| compound | space group | case | theory | remark | result |
|---|---|---|---|---|---|
| PdAu2Al6 | Immm | - | LDA (VWN) | - | N(E) within ~0.2 eV of EF 0.324 states/eV per atom |
| Pd3CuZn | Cmcm | - | PBEsol | doubtful | N(E) within ~0.2 eV of EF 0.475 states/eV per atom |
| Sr3Au2Ga4 | C2/m | (010) surface, 4.5 Å film | HSEsol | - | N(E) within ~0.2 eV of EF 0.321 states/eV per atom |
| Ta5W4Pt(110) slab | P4/mmm | slab thickness = 4.6 Å | PBEsol | - | N(E) within ~0.2 eV of EF 1.107 states/eV per atom |
| GaSn2Sb(110) slab | I-42d | slab thickness = 11.2 Å | HSEsol | - | N(E) within ~0.2 eV of EF 0.077 states/eV per atom |
| Mn2B(101) slab | I4/mcm | slab thickness = 4.7 Å | r2SCAN | doubtful | N(E) within ~0.2 eV of EF 0.445 states/eV per atom; spin polarization around the Fermi energy 1.54 %; highest spin moment of any atom 3.514 μ_B |
| Sc4TiAs5 | - | thin (100)-oriented layer, thickness ≈ 8 Å, indexed as {310} in the underlying cubic cell, Mg substituted for the outermost Sc | HSE12s | - | N(E) within ~0.2 eV of EF 0.067 states/eV per atom |
| SrAgCu2Sb2(10-10) slab | P-3m1 | slab thickness = 3.8 Å | r2SCAN+SOC | - | N(E) within ~0.2 eV of EF 0.449 states/eV per atom |
| Ir2Si(010) slab | Pnma | slab thickness = 4.0 Å | r2SCAN | - | N(E) within ~0.2 eV of EF 0.942 states/eV per atom |
| Ta3Al(001) slab | Cmcm | slab thickness = 9.3 Å | r2SCAN | - | N(E) within ~0.2 eV of EF 0.723 states/eV per atom |
| Pd5Zn | P-62m | - | r2SCAN+D3(BJ) | - | N(E) within ~0.2 eV of EF 1.297 states/eV per atom |
| Ta2WMoC4(11-20) slab | P3m1 | slab thickness = 7.4 Å | PBEsol | - | N(E) within ~0.2 eV of EF 0.557 states/eV per atom |